First-principles data

When an In atom (neighbours O at 2.11, 2.15, 2.18, 2.26, 2.27 and 2.51 Å; nearest metal In at 3.16 Å; 5.72 Å from the defect) at an O vacancy holding one H (charge 0; as H on metal; the missing O was bonded to 1 Ga and 2 Zn; nearest metals Zn at 1.8 Å, Ga at 1.9 Å, Zn at 2.0 Å, Zn at 2.7 Å and Zn at 3.3 Å) in non-crystalline InGaZnO4 is calculated with DFT (r2SCAN) (remark: a learned potential made the glass; it may ionize in a larger cell; this form is never the stable one in HSE06), the s-channel spin population in the atom's projector augmented-wave sphere is 0.001 electrons, the spin-up minus spin-down p occupancy of the atom's PAW sphere is 0.000 electrons and the local d spin magnetization in the PAW sphere is 0.000 electrons.